hBN co-doped with C (B sites (-1,0), (1,2) and N sites (0,1), (1,1)), O (N site (-1,1)) and Be (B site (-1,1)) at (+2.5, +2.5)% applied strain by r²SCAN ΔSCF energy and orbital transition dipole, with a fixed refractive index => τ$_{rad}$ 10.8 ns
OV⁰ defect with cap-site Sn in 3C-SiC strained by (+0.1%, +0.1%, +2%) by ΔSCF r²SCAN with transition dipole from the orbitals => τ$_{rad}$ 25.6 ns